| Crystal | Functional | Remark | Energy per unit area to cleave the defect-free crystal along the boundary planes [J m⁻²] |
|---|---|---|---|
| (50-51) twin boundary in TaN of WC structure type | r²SCAN | not checked against measurements | 7.08 |
| the Σ33 (554)[1-10] symmetric tilt grain boundary in fcc Cu | r²SCAN | not checked against measurements | 3.35 |